Computed values

Zr₃Te [P4/mmm, No. 123] by SevenNet-0 (machine-learned potential) => bulk modulus 109 GPa
Zn4Hg4SeSTe6 [Cm] by Stillinger-Weber (force field) => bulk modulus 50 GPa